Simulation summary

At the rev-vdW-DF2 level, the elementary step RuHCl3* + * → RuCl3* + H* on Ru(0001) shows a ruthenium-hydrogen distance in the activated complex (bond being broken) of 2.50 Å, a ν‡ (magnitude of the imaginary frequency, fixed slab) of 555 cm⁻¹, a total net Bader charge of the adsorbed species in the TS geometry of -1.04 e and a zero-point energy contribution to the forward activation barrier of -0.08 eV.
At the HSE06 band edges on the r²SCAN+rVV10 line-up level, a shorted capacitor of polar (Pca21) ZrO2 (001) between Ta(110) electrodes (8 cation planes thick, bcc Ta strained to fit the film, abrupt single-domain model, polarization counted from cubic fluorite) (remark: this method missed its lab check) shows an n-type SBH (polarization away from the interface) of 1.46 eV, a Schottky barrier for electrons ΦBn (P toward the contact) of 1.67 eV, a p-type Schottky barrier with polarisation pointing away from the interface of 4.12 eV and a hole barrier height for polarization directed toward the interface of 3.91 eV.
At the scalar-relativistic LDA level, an isolated neutral S–Ta atom pair (lowest state found, head-on (180° c.m. scattering), c.m. energies) (remark: not checked against measurements; lacks spin-orbit coupling, which matters here) shows a distance of closest approach at 1 eV of 1.597 Å, a distance of closest approach at 3 eV of 1.557 Å, a distance of closest approach at 10 eV of 1.456 Å, a distance of closest approach at 30 eV of 1.290 Å, a distance of closest approach at 100 eV of 1.039 Å and a distance of closest approach at 300 eV of 0.809 Å.
At the PBEsol on HSE06 geometries level, a vacancy of O in theta-Al2O3 (C2/m) (charge -1, spin 1/2, on the O site with 3 Al at a mean 1.79 Å, about Cs symmetry, nucleus: O with 4 Al at 1.79 to 2.07 Å, 2.07 Å from the atom with the most spin, mean of 2 alike) shows a ¹⁷O isotropic hyperfine coupling constant of -55.2 MHz, a ¹⁷O anisotropic HFCC A_aniso (A∥ = A_iso + 2A_aniso) of -2.25 MHz, an electric quadrupole interaction constant eQV_zz/h of O-17 of -0.97 MHz and a Voronoi atomic spin population ρ of 0.027 electrons.
According to r²SCAN + T-matrix and Boltzmann transport, aluminum at the indium position (Al_In) in wurtzite indium nitride (No. 186) (direction-averaged, at a neutral defect density of 1e20 cm^-3) (remark: this method missed its lab check) has a κ_lat(200 K) of 94.9 W/m-K, a κ_lat(400 K) of 49.6 W/m-K and a κ_lat(600 K) of 33.8 W/m-K.
According to r2SCAN, interstitial F in amorphous In-Zn oxide (In:Zn = 5:1) (charge -1, as a fluoride ion, with F bonded to In at 2.16 Å, In at 2.20 Å) (remark: a learned potential made the glass) has a largest harmonic vibrational wavenumber with only the defect atoms free to move of 346 cm⁻¹ and a Bader charge on that F atom of -0.80 e.
According to optB88-vdW//rev-vdW-DF2, the elementary step CH3F* + * → CH3* + F* on W(110) (remark: the same calculation in rev-vdW-DF2 missed its lab check) has a transition-state energy relative to the adsorbed reactant of 0.75 eV and an Ea,app (from the gas-phase reactant) of 0.37 eV.
At the transition-state theory on rev-vdW-DF2//r²SCAN+rVV10 level, the reaction MoO2Cl2 → MoO2Cl* + Cl* (dissociative adsorption) on clean wurtzite ZnO(10-10) surface (1.34 nm² surface cell) (remark: r2SCAN+rVV10 missed its lab check on barriers; a lower path may exist) shows a base-10 logarithm of the rate constant (s⁻¹) at 100 °C, with the adsorbed state as the initial state of 8.9, a base-10 logarithm of the rate constant (s⁻¹) at 200 °C, with the adsorbed state as the initial state of 9.5, a base-10 logarithm of the rate constant (s⁻¹) at 300 °C, with the adsorbed state as the initial state of 9.9 and a base-10 logarithm of the rate constant (s⁻¹) at 400 °C, with the adsorbed state as the initial state of 10.2.
At the PBEsol + Boltzmann transport with a constant mean free path level, cubic AlNTi3 (No. 221) (r²SCAN geometry) (remark: not checked against measurements; the lattice has imaginary phonons at 295 K in one or more functionals) shows an orbital magnetoresistance with the field perpendicular to the current (three-axis average, field × mean free path = 100 T nm) of 2.7 %, an orbital magnetoresistance with the field perpendicular to the current (three-axis average, field × mean free path = 1000 T nm) of 82 %, an orbital Δρ∥/ρ0 averaged over three axes at Bℓ = 100 T·nm of 1.4 % and an orbital Δρ∥/ρ0 averaged over three axes at Bℓ = 1000 T·nm of 20 %.
At the rev-vdW-DF2 + harmonic transition-state theory level, out-diffusion of hydrogen at the (100) face of iridium (hydrogen at 1.7 atoms/nm², resurfacing from the most favorable site at most 2.15 Å deep to the most favorable surface site, quantum tunneling not included) (remark: the real surface reconstructs, unlike this one) shows a rate constant at 200 °C expressed as log₁₀(k/s⁻¹) of 9.4, a rate constant at 300 °C expressed as log₁₀(k/s⁻¹) of 10.0 and a rate constant at 400 °C expressed as log₁₀(k/s⁻¹) of 10.4.
According to optB88-vdW//r²SCAN+rVV10, the reaction Hf(OiPr)4 → Hf(OiPr)3* + OiPr* (Hf(OiPr)4 = tetraisopropoxohafnium) on OH-terminated wz-CoO(0001), 5.7 bridge-bonded OH per nm², a model for cobalt's native oxide (1.40 nm² supercell) (remark: r2SCAN+rVV10 missed its lab check on barriers; includes a rearrangement of the surface; the saddle may be that of another motion; this method nearly closes the oxide's gap) has an activation energy from the adsorbed state of 0.88 eV.
According to r²SCAN+rVV10//rev-vdW-DF2, the reaction BF2* → BF* + F* on Rh(211) (remark: the same calculation in rev-vdW-DF2 missed its lab check; the slab's lower magnetic state isn't used) has a transition-state energy relative to the adsorbed reactant of 0.80 eV.
According to detailed balance with unit sticking on rev-vdW-DF2, AlHI2 adsorbed on Al-terminated θ-CuAl2(001) (remark: this method missed its lab check on binding energies) has a log₁₀ of the desorption rate coefficient in s⁻¹ at 200 °C of -3.4, a log₁₀ of the desorption rate coefficient in s⁻¹ at 300 °C of 0.2 and a log₁₀ of the desorption rate coefficient in s⁻¹ at 400 °C of 2.7.
At the RPBE//rev-vdW-DF2 level, the CHCCHCHCC + O → CCCHCHCC + OH reaction with all species adsorbed on Mo(111) shows a transition-state energy relative to the separately adsorbed reactants of 1.13 eV.
According to r²SCAN ΔSCF, the silicon-hydrogen pair (Si_Ga–H_i) in monoclinic gallium oxide (charge 0, on the Ga site with 4 O at 1.84 to 1.87 Å, atom: Ga with 1 H at 1.74 Å and 4 O at 1.86 to 1.93 Å, 1.7 Å from the defect) (remark: such values missed their lab check, which had only other elements) has a Ga 2p XPS chemical shift vs. the equivalent site in the defect-free crystal of -0.24 eV, a Ga 2p binding energy minus its site-averaged value in the defect-free lattice of -0.19 eV, a Ga 2p initial-state CLS vs. the equivalent site in defect-free bulk of -0.16 eV and a final-state contribution to the Ga 2p core-level shift relative to the same site in the perfect crystal of -0.08 eV.
According to rev-vdW-DF2, CH3NH2(ads) on nitrogen-terminated ε-TaN(10-11) (remark: this method missed its lab check on binding energies) has a Gibbs adsorption energy within the harmonic approximation at 200 °C and 10 Pa of -0.63 eV, a Gibbs adsorption energy within the harmonic approximation at 300 °C and 10 Pa of -0.39 eV and a Gibbs adsorption energy within the harmonic approximation at 400 °C and 10 Pa of -0.15 eV.
According to PBE0-D3(BJ)/SMD//B3LYP-D4, ethylenediamine-promoted hydrolytic cleavage of the Si–N bond of Si(NH2)2F-NHSiH3 (a cluster representing silicon nitride) in water (associative attack at 1 molar etchant, with 3 more water molecules included explicitly) (remark: this method missed its lab check) has a Gibbs free energy change for forming the third intermediate (adduct) from the isolated reactants at 25 °C of 12.5 kJ mol⁻¹ and a Gibbs free energy of the product complex relative to the separated reactants at 25 °C of -37.1 kJ mol⁻¹.
According to PBE0-D3(BJ)//ωB97X-D3(BJ), the gas-phase dissociative ionization e⁻ + RuCpEt(CO) → RuCpEt + CO⁺ + 2 e⁻ (remark: not checked against measurements) has a thermochemical threshold at 0 K of 16.36 eV.
According to r²SCAN+rVV10, a free-standing (-101) slab of monoclinic (P21/c) HfO2 with 5 cation layers (pristine surface) (remark: not checked against measurements) has an effective co-ordination number of cation layer 1, counting inwards from each face and averaging the two of 5.0, an effective co-ordination number of cation layer 2, counting inwards from each face and averaging the two of 6.8 and an effective co-ordination number of cation layer 3, counting inwards from each face and averaging the two of 6.6.
At the r²SCAN ΔSCF level, a Zn atom (neighbours O at 1.99, 2.08, 2.14 and 2.21 Å; H at 1.72 Å; nearest metal In at 3.05 Å; 1.72 Å from the defect) at an O vacancy holding one H (charge -1; as H on metal; the missing O was bonded to 2 Ga and 1 Zn; nearest metals Ga at 1.9 Å, Zn at 2.1 Å, Ga at 2.7 Å, Ga at 3.1 Å and Zn at 3.4 Å) in amorphous InGaZnO4 (a-InGaZnO4) (remark: not checked against measurements; a learned potential made the glass; it may ionize in a larger cell; metals trap two of the electrons, and in HSE06 such forms are almost never as stable as charge +1; without the cell's charged background, about 0.2 eV higher per unit of positive charge) shows an EB(Zn 2p) − ⟨EB(Zn 2p, defect-free film)⟩ of 0.12 eV.
According to HSE06-D3(BJ)//r²SCAN+rVV10 with a ωB97M-V cluster correction, the reaction Sn (second layer) + Si (top layer) → Sn (top layer) + Si (second layer) (direct exchange between the top two layers; the two bonded atoms swap places directly, with no adatom or vacancy to help) on H-covered Si(001)-2×1 (2.36 nm² cell) (remark: not checked against measurements) has an energy change of the reaction of 0.10 eV.
At the ωB97M-V//ωB97X-D3(BJ) level, the gas-phase dissociative ionization e⁻ + Ru(allyl)(CO)2 → Ru(CO)2 + allyl⁺ + 2 e⁻ (remark: not checked against measurements) shows a thermochemical threshold at 0 K of 11.23 eV.
At the transition-state theory on r²SCAN+rVV10 level, the reaction [C5H13O2Si]* + Ru(tmm)(CO)3 → [C5H13O2Si]Ru(tmm)(CO)2* + CO (Ru(tmm)(CO)3 = tricarbonyl(trimethylenemethane)ruthenium) at a full inhibitor layer of trimethoxy(propyl)silane (bound by Si(nPr)(OMe)3 + H* → SiC5H13O2* + CH4O; 1.8 per nm²), less one molecule per cell, on TiN(111) capped by 1 ML O in the next-layer N positions, with one in three O bearing H (surface cell area 1.62 nm², p = 10 Pa) (remark: not checked against measurements; with estimated vibrations) shows a log10(net TOF / s⁻¹) at 150 °C, without competing reactions of -13.7, a log10(net TOF / s⁻¹) at 250 °C, without competing reactions of -11.2 and a log10(net TOF / s⁻¹) at 350 °C, without competing reactions of -9.4.
According to rev-vdW-DF2, an adlayer of NO on Si-terminated PtSi(011) (axes b < a < c) (1.58 nm² cell) (remark: not checked against measurements; the surface itself rearranges) has a mean adsorption energy per adsorbate at 5.7 per nm² (negative values mean binding) of -1.42 eV and a mean adsorption energy per adsorbate at 6.3 per nm² (negative values mean binding) of -1.35 eV.